Calculated properties

Ag$_2$F$_8$InSr (P$\bar{1}$) by r2SCAN meta-GGA => bulk elastic modulus 61 GPa
AuGeMg (F$\bar{4}$3m) by r2SCAN meta-GGA => avg. Im ε$_{inter}$ for λ from 800 to 2500 nm 12